Task: estimate the HSE06 result for SnPb2SSeTe (space group Amm2, orthorhombic) (remark: doubtful: the cell and its end members may not have kept one structure).
Answer: E_mix (ref. Pb3SSeTe and Sn3SSeTe, both I4mm) -1.752 meV per atom